Calculated properties

[DFT (r2SCAN)] FeTe2 (Pa-3), (221) face: surface energy σ = 0.45 J m-2
[r2SCAN+rVV10] CdHgMg2Te4 (Pmn21), (110) face: surface energy σ = 0.34 J m-2
[DFT (r2SCAN)] W3Ta4Ti3B8C4N2 (P-6m2), (10-15) face: surface energy σ = 3.28 J m-2
[DFT (r2SCAN)] AuCoO2 (Cmmm), (010) face: surface energy σ = 0.10 J m-2
[r2SCAN+rVV10] SnSiSe3 (Cc), (110) face: surface energy σ = 0.20 J m-2
[DFT (r2SCAN)] ZnGaAlAs2S (Imm2), (010) surface: surface energy σ = 0.59 J m-2
[DFT (r2SCAN)] Al11As7Te6 (F-43m), (100) face (remark: may be polar): surface energy σ = 0.80 J m-2
[DFT (r2SCAN)] Sn4Pd3Co2Ti4 (P42/nmc), (102) face: surface energy σ = 1.66 J m-2
[DFT (r2SCAN)] cubic NbN, (110) face (remark: perhaps lowered by a distortion): surface energy σ = 1.83 J m-2
[DFT (r2SCAN)] CrZn2N3 (Cmc21), (001) face: surface energy σ = 1.16 J m-2
[DFT (r2SCAN)] Sn4Ba3Ge2 (P-3m1), (01-13) face: surface energy σ = 0.48 J m-2
[DFT (r2SCAN)] Ti2MoFe6 (I41/amd), (116) surface: surface energy σ = 2.62 J m-2
[DFT (r2SCAN)] Ba2Si5N8 (Pmn21), (100) face: surface energy σ = 1.76 J m-2
[DFT (r2SCAN)] K8MnGa7O20H4 (P1), (001) face, no spin: surface energy σ = 0.15 J m-2
[r2SCAN+rVV10] Re3AuSe4 (P-1), (102) face: surface energy σ = 0.53 J m-2
[DFT (r2SCAN)] Pd3Ni2 (P-3m1), (10-10) face: surface energy σ = 1.70 J m-2
[r2SCAN+U] FeF3 (P21/m), (100) surface: surface energy σ = 0.39 J m-2
[DFT (r2SCAN)] spinel ZnCr2S4 (Fd-3m), (310) surface: surface energy σ = 0.99 J m-2
[r2SCAN+rVV10] In2Tl4Se5 (P31m), (10-10) face: surface energy σ = 0.39 J m-2
[DFT (r2SCAN)] PdGeO4 (P21/c), (11-1) face: surface energy σ = 1.20 J m-2
[DFT (r2SCAN)] NiPd2Zn (P4/mmm), (111) surface: surface energy σ = 1.55 J m-2
[r2SCAN+rVV10] CuAg3TeSe (I213), (301) face: surface energy σ = 0.54 J m-2
[DFT (r2SCAN)] AlYB4 (P6/mmm), (0001) face: surface energy σ = 2.31 J m-2
[DFT (r2SCAN)] AlCrV (P3m1), (10-11) face: surface energy σ = 2.08 J m-2